DFT results

We ran HSE06 on intermetallic BaMg₂AgZn [I4mm] and found that its average DOS within approximately ±0.2 eV of the Fermi level is 0.609 states/eV per atom.